PET-MAD-S 1.6 (machine-learned potential) run on rhombohedral As1 B2 Sb1 in R3m, #160, -3% [11̄00] uniaxial strain finished: volume = 15.6 Å³/atom